Calculated properties

We ran r²SCAN on YMg5Ni (No. 63) (remark: metallic, and in good metals electrons carry most of the heat) and found that its Pugh ratio (K/G) is 2.47, its longitudinal sound velocity is 5.09 km/s, its transverse wave speed c_T is 2.61 km/s, its v_m is 2.92 km/s, its characteristic Debye temperature Θ is 314 K and its κ_ph,min is 0.75 W/(m·K). When Rb3MnO3 (No. 14) is calculated with r2SCAN+U, the Pugh ratio (K/G) is 2.34, the longitudinal sound velocity is 3.79 km/s, the transverse wave speed c_T is 1.98 km/s, the v_m is 2.21 km/s, the characteristic Debye temperature Θ is 241 K and the κ_ph,min is 0.58 W/(m·K). When Mg2ZnSi2 (No. 2) is calculated with r²SCAN (remark: metallic, and in good metals electrons carry most of the heat), the Pugh ratio (K/G) is 2.78, the longitudinal sound velocity is 5.64 km/s, the transverse wave speed c_T is 2.78 km/s, the v_m is 3.12 km/s, the characteristic Debye temperature Θ is 356 K and the κ_ph,min is 0.91 W/(m·K). We ran r²SCAN on RhPd6Au (No. 123) (remark: metallic, and in good metals electrons carry most of the heat) and found that its Pugh ratio (K/G) is 2.99, its longitudinal sound velocity is 4.57 km/s, its transverse wave speed c_T is 2.20 km/s, its v_m is 2.47 km/s, its characteristic Debye temperature Θ is 297 K and its κ_ph,min is 0.81 W/(m·K). When In4GaSn5 (No. 65) is calculated with r²SCAN (remark: metallic, and in good metals electrons carry most of the heat), the Pugh ratio (K/G) is 11.8, the longitudinal sound velocity is 2.70 km/s, the transverse wave speed c_T is 0.74 km/s, the v_m is 0.85 km/s, the characteristic Debye temperature Θ is 85 K and the κ_ph,min is 0.27 W/(m·K). We ran r²SCAN on Ca3RhC4 (No. 12) (remark: metallic, and in good metals electrons carry most of the heat) and found that its Pugh ratio (K/G) is 2.30, its longitudinal sound velocity is 5.72 km/s, its transverse wave speed c_T is 3.00 km/s, its v_m is 3.36 km/s, its characteristic Debye temperature Θ is 396 K and its κ_ph,min is 1.0 W/(m·K). When ZrAg2 (No. 63) is calculated with r²SCAN (remark: metallic, and in good metals electrons carry most of the heat), the Pugh ratio (K/G) is 3.14, the longitudinal sound velocity is 4.31 km/s, the transverse wave speed c_T is 2.04 km/s, the v_m is 2.29 km/s, the characteristic Debye temperature Θ is 257 K and the κ_ph,min is 0.66 W/(m·K). When Ni5(PO4)2(P2O7)2 (P21/c) is calculated with r2SCAN+U, the Pugh ratio (K/G) is 1.60, the longitudinal sound velocity is 5.87 km/s, the transverse wave speed c_T is 3.42 km/s, the v_m is 3.80 km/s, the characteristic Debye temperature Θ is 490 K and the κ_ph,min is 1.3 W/(m·K). We ran r²SCAN on Ag3RuF7 (No. 8) and found that its Pugh ratio (K/G) is 2.61, its longitudinal sound velocity is 3.23 km/s, its transverse wave speed c_T is 1.63 km/s, its v_m is 1.83 km/s, its characteristic Debye temperature Θ is 227 K and its κ_ph,min is 0.63 W/(m·K). We ran r2SCAN+U on BiMgFe2O6 (No. 146) and found that its Pugh ratio (K/G) is 2.22, its longitudinal sound velocity is 6.28 km/s, its transverse wave speed c_T is 3.33 km/s, its v_m is 3.72 km/s, its characteristic Debye temperature Θ is 494 K and its κ_ph,min is 1.4 W/(m·K). When Rb2AgAu3I8 (No. 15) is calculated with r2SCAN+rVV10, the Pugh ratio (K/G) is 2.28, the longitudinal sound velocity is 2.05 km/s, the transverse wave speed c_T is 1.08 km/s, the v_m is 1.21 km/s, the characteristic Debye temperature Θ is 109 K and the κ_ph,min is 0.21 W/(m·K). We ran r²SCAN on BiPd3O6 (No. 65) (remark: metallic, and in good metals electrons carry most of the heat) and found that its Pugh ratio (K/G) is 3.17, its longitudinal sound velocity is 5.63 km/s, its transverse wave speed c_T is 2.66 km/s, its v_m is 2.99 km/s, its characteristic Debye temperature Θ is 385 K and its κ_ph,min is 1.1 W/(m·K). When LaFeTeO6 (P-31c) is calculated with r2SCAN+U, the Pugh ratio (K/G) is 2.51, the longitudinal sound velocity is 6.16 km/s, the transverse wave speed c_T is 3.14 km/s, the v_m is 3.52 km/s, the characteristic Debye temperature Θ is 439 K and the κ_ph,min is 1.2 W/(m·K). We ran r²SCAN on Sr3TeO6 (P21/c) and found that its Pugh ratio (K/G) is 2.09, its longitudinal sound velocity is 5.83 km/s, its transverse wave speed c_T is 3.15 km/s, its v_m is 3.52 km/s, its characteristic Debye temperature Θ is 426 K and its κ_ph,min is 1.1 W/(m·K). When Ag5Zn2Al4 (C2/m) is calculated with r²SCAN (remark: metallic, and in good metals electrons carry most of the heat), the Pugh ratio (K/G) is 2.66, the longitudinal sound velocity is 4.48 km/s, the transverse wave speed c_T is 2.24 km/s, the v_m is 2.51 km/s, the characteristic Debye temperature Θ is 294 K and the κ_ph,min is 0.77 W/(m·K). We ran r2SCAN+rVV10 on MgAgBi (No. 216) (remark: metallic, and in good metals electrons carry most of the heat) and found that its Pugh ratio (K/G) is 3.25, its longitudinal sound velocity is 3.33 km/s, its transverse wave speed c_T is 1.55 km/s, its v_m is 1.75 km/s, its characteristic Debye temperature Θ is 180 K and its κ_ph,min is 0.43 W/(m·K).